crystal  system  method  max. bond angle Cl-Ir-O [°]
gaseous IrCl3(OH)⁻  triplet, anion of: trichloro(hydroxo)iridium  ωB97X-D3(BJ)  179